## GaN (gallium nitride), P$_{\mathrm{Ga}}$ center, defect charge +2, point group C3v
r²SCAN results
mean P–N distance (defect P to 4 N neighbours): 1.696 Å
total spin magnetic moment: 0 μB